Calculated properties

[ωB97M-V//ωB97X-D3(BJ)] gas-phase dissociation AlH(nPr)⁺ → Al(nPr)⁺ + H (remark: not checked against measurements): E_diss at 0 K = 3.11 eV
[ωB97M-V//ωB97X-D3(BJ)] gas-phase dissociation GaMeF⁺ → GaMe⁺ + F (remark: not checked against measurements): E_diss at 0 K = 4.52 eV
[ωB97M-V//ωB97X-D3(BJ)] gas-phase dissociation Ti(NMe2)(OH)3⁺ → Ti(OH)3 + NMe2⁺ (remark: not checked against measurements; a ground state's spin is unsure; the ion is taken intact, though it has a lower isomer): E_diss at 0 K = 4.18 eV
[ωB97M-V//ωB97X-D3(BJ)] dissociation of W(OH)₄⁺ into W(OH)₃⁺ and OH in the gas phase (remark: not checked against measurements): E_diss at 0 K = 4.00 eV
[ωB97M-V//ωB97X-D3(BJ)] the gas-phase dissociation MoCl5(OH)⁺ (rearranged) → MoCl4(OH) + Cl⁺ (remark: not checked against measurements): E_diss at 0 K = 5.24 eV
[ωB97M-V//ωB97X-D3(BJ)] SiHBr⁺ + Cl dissociation pathway of isolated SiHClBr⁺ (remark: not checked against measurements): E_diss at 0 K = 4.63 eV
[ωB97M-V//ωB97X-D3(BJ)] the gas-phase dissociation Si(iBu)F2⁺ → SiF2⁺ + iBu (remark: not checked against measurements): E_diss at 0 K = 5.39 eV
[ωB97M-V//ωB97X-D3(BJ)] gas-phase dissociation GeH3(OMe)⁺ → GeH3⁺ + OCH3 (remark: not checked against measurements): E_diss at 0 K = 2.00 eV
[ωB97M-V//ωB97X-D3(BJ)] the gas-phase dissociation Ta(O)H2⁺ → Ta(O)H⁺ + H (remark: not checked against measurements; a ground state's spin is unsure): E_diss at 0 K = 2.88 eV
[ωB97M-V//ωB97X-D3(BJ)] SCl₂⁺ + O dissociation pathway of isolated SOCl₂⁺ (remark: not checked against measurements): E_diss at 0 K = 3.02 eV
[ωB97M-V//ωB97X-D3(BJ)] gas-phase dissociation CH2SiMe3⁻ → SiMe3⁻ + CH2, parent molecule: trimethylsilylmethyl radical (remark: not checked against measurements): E_diss at 0 K = 4.38 eV
[ωB97M-V//ωB97X-D3(BJ)] gas-phase reaction SnH₂(NH₂)₂⁻ → SnH₂(NH₂) + NH₂⁻ (remark: not checked against measurements; the ion is at best metastable): E_diss at 0 K = 2.21 eV
[ωB97M-V//ωB97X-D3(BJ)] reaction RuH(CO)⁺(g) → RuH(g) + CO⁺(g) (remark: not checked against measurements): E_diss at 0 K = 8.30 eV
[ωB97M-V//ωB97X-D3(BJ)] RhCl⁺ + F dissociation pathway of isolated RhFCl⁺ (remark: not checked against measurements; a ground state's spin is unsure): E_diss at 0 K = 2.35 eV
[ωB97M-V//ωB97X-D3(BJ)] gas-phase dissociation SiMe(NH2)⁺ → Si(NH2) + CH3⁺ (remark: not checked against measurements): E_diss at 0 K = 4.98 eV
[ωB97M-V//ωB97X-D3(BJ)] gas-phase dissociation tmeda⁺ → CH3NCH2CH2N(CH3)2⁺ (rearranged) + CH3, parent molecule: tetramethylethylenediamine (remark: not checked against measurements): E_diss at 0 K = 0.87 eV